Calculated properties

We ran DFT-r2SCAN on TlPtF6 in R-3 and found that its average Bader volume of Tl is 23.3 Å³, its average Bader volume of Pt is 12.4 Å³ and its average Bader volume of F is 14.8 Å³. We ran DFT-r2SCAN on cubic Na3PSe4 and found that its average Bader volume of Na is 10.3 Å³, its average Bader volume of P is 14.8 Å³ and its average Bader volume of Se is 37.3 Å³. When HfTiMnFe in F-43m is calculated with DFT-r2SCAN, the average Bader volume of Hf is 15.3 Å³, the average Bader volume of Ti is 11.4 Å³, the average Bader volume of Mn is 17.9 Å³ and the average Bader volume of Fe is 18.4 Å³. When La3Co4Si4 in Immm is calculated with DFT-r2SCAN, the average Bader volume of La is 20.9 Å³, the average Bader volume of Co is 16.0 Å³ and the average Bader volume of Si is 18.7 Å³. When PtGa in P63/mmc is calculated with DFT-r2SCAN, the average Bader volume of Pt is 21.3 Å³ and the average Bader volume of Ga is 12.4 Å³. We ran DFT-r2SCAN on Tm3Ru4Ge13 in Pm-3n and found that its average Bader volume of Tm is 15.3 Å³, its average Bader volume of Ru is 18.2 Å³ and its average Bader volume of Ge is 18.4 Å³. We ran DFT-r2SCAN on CsBeUN3 in P21/m and found that its average Bader volume of Cs is 35.2 Å³, its average Bader volume of Be is 1.7 Å³, its average Bader volume of U is 16.0 Å³ and its average Bader volume of N is 17.2 Å³. We ran DFT-r2SCAN on ScMg4Au5 in P4/mmm and found that its average Bader volume of Sc is 10.6 Å³, its average Bader volume of Mg is 5.8 Å³ and its average Bader volume of Au is 29.1 Å³.